non-crystalline InGaZnO4, O atom (bonded to 1 In, 1 Ga and 3 Zn; 3.19 Å from the defect) at an O vacancy holding one H (charge +1; as H on metal; the missing O was bonded to 1 Ga and 3 Zn; nearest metals Zn at 1.8 Å, Zn at 1.9 Å, Zn at 2.6 Å, Ga at 3.0 Å and In at 3.4 Å) / r2SCAN (remark: not checked against measurements; a learned potential made the glass; without the cell's charged background, about 0.2 eV higher per unit of positive charge; with the core hole its sign may differ) / O 1s binding energy shift in the initial-state approximation, relative to the O mean in the pristine film 0.47 eV / initial-state chemical shift of the O 1s XPS binding energy from the same atom's defect-free value 0.24 eV